Compound	Symmetry	Theory	Electronic permittivity by r2SCAN
triclinic ZnH8C6O4	P-1, #2	r²SCAN	2.54
orthorhombic Au2BaGeSe4	I222, #23	r²SCAN	7.35
rhombohedral Lu4O9Ra3	R-3m, #166	r²SCAN	4.12
La2Sn2O7	P21/c	r²SCAN	3.66
Y3ScO6	R-3	r²SCAN	3.86
tetragonal AgAl2CuTe4	I-4, #82	r²SCAN	8.15
scheelite-type hafnium germanate	-	r²SCAN	4.34
monoclinic AsGe3P2	C2/m, #12	r²SCAN	11.69